Computed values

Within DFT-LDA, Ag4Zn4AlGa3Te12 (space group P1) (remark: doubtful: it includes the strain energy of another functional's geometry) is found to have an energy of mixing from AgZnGaTe3 and AgZnAlTe3 in the Cm structure of 0.745 meV/atom. Within r2SCAN+D4+SOC, Ag2Zn2AlGaTe6 (space group P1) (remark: doubtful: it includes the strain energy of another functional's geometry) is found to have an energy of mixing from AgZnGaTe3 and AgZnAlTe3 in the Cm structure of 0.285 meV/atom.